{"compound": "Ga5SnTi4", "space_group": "P4/m, no. 83", "method": "HSE06", "remark": "doubtful: it includes the strain energy of another functional's geometry", "formation energy [eV per atom]": -0.47}
{"compound": "NbFeP", "space_group": "Pnma", "method": "PET-OMat-S (machine-learned potential)", "volume [Å³ per atom]": 12.9}
{"compound": "NiCo2S4", "space_group": "I41/amd", "system": "Ga substituting for Ni, 1 in 4", "method": "MS0", "remark": "doubtful: it includes the strain energy of another functional's geometry", "substitution energy [eV]": -1.14}
{"compound": "Ga2PdY2(010) slab", "space_group": "C2/m, no. 12", "system": "4.3 Å thick film", "method": "HSE06", "computed band gap [eV]": 0.00}